formula & symmetry & theory & double refraction at 248 nm calculated from HSE06 hybrid-functional bands & HSE06 refractive index at 248 nm \\
\hline
thortveitite (Sc2Si2O7) & C2/m & hybrid DFT (HSE06) & 0.076 & 1.87 \\
Cu2CdSnSeS3 & Cm, monoclinic & hybrid DFT (HSE06) & 0.121 & 2.90 \\
AgMg2InTe4 & I-42m, tetragonal & hybrid DFT (HSE06) & 0.052 & 2.94 \\
Ag2BeSnS4 & I-42m, tetragonal & hybrid DFT (HSE06) & 0.172 & 2.95 \\
stannite Cu2ZnSiTe4 & I-42m & hybrid DFT (HSE06) & 0.089 & 2.76 \\
Cu6TaNbTe8 & P-4m2 & hybrid DFT (HSE06) & 0.003 & 2.18 \\
Cu2SiTe3 & Cmc2_1, orthorhombic & hybrid DFT (HSE06) & 0.060 & 2.57 \\
MgIn2N2 & R-3m & hybrid DFT (HSE06) & 0.494 & 2.66 \\
MgMnPF & P4/nmm, tetragonal & hybrid DFT (HSE06) & 0.642 & 1.94 \\